r²SCAN+U+rVV10 gives Br₂FMo (Cmcm, no. 63) a volume of 25.7 Å³/atom. hybrid DFT (HSE06) predicts that Cl₆Cs₂GeSn (Fm3̄m, no. 225) has a volume of 32.4 Å³/atom.